Calculated properties

Mo2Th2C3 (#12), (2 0 -1) surface by r²SCAN -> workfunction 2.50 eV
SnTi2N (#194) by r²SCAN -> modulus of rigidity (G) 81 GPa, modulus of elasticity 203 GPa